First-principles data

Formula & Case & Functional & Remark & Result \\
\hline
amorphous InGaZnO4 & Zn atom (with a share of the trapped electrons; neighbours O at 2.01, 2.01 and 2.22 Å; nearest metal Ga at 2.48 Å; 3.75 Å from the defect) at interstitial H (charge -1; as a hydroxyl; nearest metals Ga at 2.4 Å, Ga at 2.5 Å, Zn at 2.8 Å, Ga at 2.9 Å and Ga at 3.1 Å) & r²SCAN & not checked against measurements; a learned potential made the glass; metals trap two of the electrons, and in HSE06 such forms are almost never as stable as charge +1; without the cell's charged background, about 0.2 eV higher per unit of positive charge; with the core hole its sign may differ & initial-state Zn 1s core-level binding energy shift relative to the Zn average in the defect-free film 0.59 eV; initial-state chemical shift of the Zn 1s XPS binding energy from the same atom's defect-free value 0.24 eV \\
a-Ga-Zn-O (cation ratio Ga:Zn = 1:1) & Zn atom (bonded to 4 O; 3.75 Å from the defect) at an O vacancy holding two H (charge +2; as one H on metal and a hydroxyl; the missing O was bonded to 2 Ga and 1 Zn; nearest metals Ga at 1.7 Å, Ga at 2.1 Å, Zn at 2.2 Å, Zn at 3.3 Å and Zn at 3.5 Å) & r²SCAN & not checked against measurements; a learned potential made the glass; without the cell's charged background, about 0.2 eV higher per unit of positive charge; with the core hole its sign may differ & initial-state Zn 1s core-level binding energy shift relative to the Zn average in the defect-free film 0.22 eV; initial-state chemical shift of the Zn 1s XPS binding energy from the same atom's defect-free value 0.36 eV \\
a-InGaZnO (In:Ga:Zn = 5:1:6) & Zn atom (neighbours O at 1.90, 1.90, 1.97 and 2.16 Å; nearest metal Zn at 2.99 Å), melt-quench model no. 2, without defects & r²SCAN & not checked against measurements; a learned potential made the glass & initial-state Zn 1s core-level binding energy shift relative to the Zn average in the defect-free film -0.01 eV \\
a-In-Zn-O (cation ratio In:Zn = 1:2) & Zn atom (neighbours O at 1.89, 1.93 and 1.97 Å; nearest metal Zn at 2.81 Å; 2.72 Å from the defect) at an O vacancy (charge +2; the missing O was bonded to 1 In and 3 Zn; nearest metals Zn at 2.0 Å, Zn at 2.2 Å, In at 2.4 Å, Zn at 2.7 Å and Zn at 3.3 Å) & r²SCAN & not checked against measurements; a learned potential made the glass; includes a lasting rearrangement of the glass; without the cell's charged background, about 0.2 eV higher per unit of positive charge; with the core hole its sign may differ & initial-state Zn 1s core-level binding energy shift relative to the Zn average in the defect-free film 0.84 eV; initial-state chemical shift of the Zn 1s XPS binding energy from the same atom's defect-free value 0.80 eV \\
a-InGaZnO (In:Ga:Zn = 1:1:2) & Zn atom (bonded to 3 O; 3.35 Å from the defect) at an O vacancy (charge +2; the missing O was bonded to 1 In, 1 Ga and 2 Zn; nearest metals Zn at 2.4 Å, Zn at 2.4 Å, Ga at 2.6 Å, Zn at 3.3 Å and Ga at 3.4 Å) & r²SCAN & not checked against measurements; a learned potential made the glass; includes a lasting rearrangement of the glass; without the cell's charged background, about 0.2 eV higher per unit of positive charge; with the core hole its sign may differ & initial-state Zn 1s core-level binding energy shift relative to the Zn average in the defect-free film 0.39 eV; initial-state chemical shift of the Zn 1s XPS binding energy from the same atom's defect-free value -0.47 eV \\
a-InGaZnO (In:Ga:Zn = 3:2:1) & Zn atom (bonded to 4 O; to 5 O without the defect; 2.44 Å from the defect) at interstitial H (charge -1; as H on metal; nearest metals Ga at 1.8 Å, In at 2.0 Å, Zn at 2.4 Å, In at 2.5 Å and Ga at 2.8 Å) & r²SCAN & not checked against measurements; a learned potential made the glass; usually not the lowest form at this charge; includes a lasting rearrangement of the glass; without the cell's charged background, about 0.2 eV higher per unit of positive charge; with the core hole its sign may differ & initial-state Zn 1s core-level binding energy shift relative to the Zn average in the defect-free film 0.46 eV; initial-state chemical shift of the Zn 1s XPS binding energy from the same atom's defect-free value 0.41 eV \\
a-In-Zn-O (cation ratio In:Zn = 1:1) & Zn atom (with a share of the trapped electrons; neighbours O at 1.95, 1.97 and 2.01 Å; nearest metal In at 2.65 Å; 4.96 Å from the defect) at interstitial H (charge -1; as a hydroxyl; nearest metals Zn at 2.3 Å, In at 2.5 Å, In at 2.6 Å, In at 2.8 Å and In at 2.8 Å) & r²SCAN & not checked against measurements; a learned potential made the glass; metals trap two of the electrons, and in HSE06 such forms are almost never as stable as charge +1; includes a lasting rearrangement of the glass; without the cell's charged background, about 0.2 eV higher per unit of positive charge; with the core hole its sign may differ & initial-state Zn 1s core-level binding energy shift relative to the Zn average in the defect-free film 0.50 eV; initial-state chemical shift of the Zn 1s XPS binding energy from the same atom's defect-free value 0.56 eV \\
amorphous Ga-Zn oxide (Ga:Zn = 1:2) & Zn atom (bonded to 4 O; 3.02 Å from the defect) at an O vacancy holding two H (charge 0; as two H on metals; the missing O was bonded to 2 Ga and 1 Zn; nearest metals Ga at 1.8 Å, Zn at 2.0 Å, Zn at 2.5 Å, Zn at 2.6 Å and Zn at 3.5 Å) & r²SCAN & not checked against measurements; a learned potential made the glass; includes a lasting rearrangement of the glass; with the core hole its sign may differ & initial-state Zn 1s core-level binding energy shift relative to the Zn average in the defect-free film 0.07 eV; initial-state chemical shift of the Zn 1s XPS binding energy from the same atom's defect-free value -0.20 eV \\
a-InGaZnO (In:Ga:Zn = 3:1:2) & Zn atom (bonded to 4 O; 3.41 Å from the defect) at an O vacancy holding one H (charge +1; as H on metal; the missing O was bonded to 1 In and 3 Zn; nearest metals Zn at 2.0 Å, In at 2.1 Å, Zn at 2.4 Å, Zn at 2.5 Å and Zn at 3.4 Å) & r²SCAN & not checked against measurements; a learned potential made the glass; without the cell's charged background, about 0.2 eV higher per unit of positive charge; with the core hole its sign may differ & initial-state Zn 1s core-level binding energy shift relative to the Zn average in the defect-free film 0.11 eV; initial-state chemical shift of the Zn 1s XPS binding energy from the same atom's defect-free value 0.00 eV \\
a-In-Zn-O (cation ratio In:Zn = 1:3) & Zn atom (bonded to 4 O; 3.49 Å from the defect) at interstitial H (charge -1; as a hydroxyl; nearest metals In at 2.4 Å, Zn at 2.5 Å, Zn at 2.6 Å, Zn at 2.8 Å and Zn at 2.9 Å) & r²SCAN & not checked against measurements; a learned potential made the glass; it may ionize in a larger cell; metals trap two of the electrons, and in HSE06 such forms are almost never as stable as charge +1; includes a lasting rearrangement of the glass; without the cell's charged background, about 0.2 eV higher per unit of positive charge; with the core hole its sign may differ & initial-state Zn 1s core-level binding energy shift relative to the Zn average in the defect-free film -0.40 eV; initial-state chemical shift of the Zn 1s XPS binding energy from the same atom's defect-free value -0.16 eV \\
a-InGaZnO (In:Ga:Zn = 1:2:1) & Zn atom (bonded to 4 O; 2.49 Å from the defect) at an O vacancy holding two H (charge +2; as one H on metal and a hydroxyl; the missing O was bonded to 1 In, 2 Ga and 1 Zn; nearest metals Zn at 1.8 Å, In at 2.0 Å, Ga at 2.4 Å, Ga at 2.8 Å and Ga at 3.2 Å) & r²SCAN & not checked against measurements; a learned potential made the glass; includes a lasting rearrangement of the glass; without the cell's charged background, about 0.2 eV higher per unit of positive charge; with the core hole its sign may differ & initial-state Zn 1s core-level binding energy shift relative to the Zn average in the defect-free film 0.51 eV; initial-state chemical shift of the Zn 1s XPS binding energy from the same atom's defect-free value 0.50 eV \\
a-InGaZnO (In:Ga:Zn = 1:3:6) & Zn atom (bonded to 4 O; 2.54 Å from the defect) at interstitial H (charge -1; as a hydroxyl; nearest metals Zn at 2.4 Å, Zn at 2.5 Å, Zn at 2.6 Å, Ga at 2.6 Å and Zn at 3.0 Å) & r²SCAN & not checked against measurements; a learned potential made the glass; metals trap two of the electrons, and in HSE06 such forms are almost never as stable as charge +1; includes a lasting rearrangement of the glass; without the cell's charged background, about 0.2 eV higher per unit of positive charge; with the core hole its sign may differ & initial-state Zn 1s core-level binding energy shift relative to the Zn average in the defect-free film 0.36 eV; initial-state chemical shift of the Zn 1s XPS binding energy from the same atom's defect-free value -0.23 eV \\
a-Ga-Zn-O (cation ratio Ga:Zn = 1:5) & Zn atom (bonded to 4 O; 3.02 Å from the defect) at interstitial H (charge -1; as H on metal; nearest metals Zn at 1.7 Å, Zn at 2.0 Å, Zn at 2.2 Å, Zn at 3.0 Å and Ga at 3.2 Å) & r²SCAN & not checked against measurements; a learned potential made the glass; usually not the lowest form at this charge; without the cell's charged background, about 0.2 eV higher per unit of positive charge; with the core hole its sign may differ & initial-state Zn 1s core-level binding energy shift relative to the Zn average in the defect-free film -0.14 eV; initial-state chemical shift of the Zn 1s XPS binding energy from the same atom's defect-free value -0.03 eV \\
a-InGaZnO (In:Ga:Zn = 1:1:4) & Zn atom (bonded to 4 O; 3.95 Å from the defect) at interstitial H (charge -1; as a hydroxyl; nearest metals Zn at 2.5 Å, Zn at 2.5 Å, Zn at 2.5 Å, Zn at 2.6 Å and Zn at 3.1 Å) & r²SCAN & not checked against measurements; a learned potential made the glass; metals trap two of the electrons, and in HSE06 such forms are almost never as stable as charge +1; without the cell's charged background, about 0.2 eV higher per unit of positive charge; with the core hole its sign may differ & initial-state Zn 1s core-level binding energy shift relative to the Zn average in the defect-free film 0.33 eV; initial-state chemical shift of the Zn 1s XPS binding energy from the same atom's defect-free value 0.13 eV \\
a-InGaZnO (In:Ga:Zn = 4:2:3) & Zn atom (bonded to 4 O; 3.22 Å from the defect) at an O vacancy holding two H (charge 0; as two H on metals; the missing O was bonded to 2 In and 2 Ga; nearest metals Ga at 1.7 Å, Ga at 2.2 Å, In at 2.4 Å, In at 2.4 Å and Zn at 3.6 Å) & r²SCAN & not checked against measurements; a learned potential made the glass; with the core hole its sign may differ & initial-state Zn 1s core-level binding energy shift relative to the Zn average in the defect-free film -0.23 eV; initial-state chemical shift of the Zn 1s XPS binding energy from the same atom's defect-free value 0.14 eV \\
amorphous In-Ga-Zn oxide (In:Ga:Zn = 3:1:1) & Zn atom (neighbours O at 1.96, 1.99, 2.01 and 2.38 Å; H at 1.66 Å; nearest metal Ga at 2.94 Å; 1.66 Å from the defect) at an O vacancy holding one H (charge -1; as H on metal; the missing O was bonded to 2 In and 2 Zn; nearest metals Zn at 2.0 Å, In at 2.3 Å, In at 2.4 Å, Ga at 2.5 Å and Zn at 2.6 Å) & r²SCAN & not checked against measurements; a learned potential made the glass; it may ionize in a larger cell; metals trap two of the electrons, and in HSE06 such forms are almost never as stable as charge +1; without the cell's charged background, about 0.2 eV higher per unit of positive charge; with the core hole its sign may differ & initial-state Zn 1s core-level binding energy shift relative to the Zn average in the defect-free film 0.23 eV; initial-state chemical shift of the Zn 1s XPS binding energy from the same atom's defect-free value 0.63 eV \\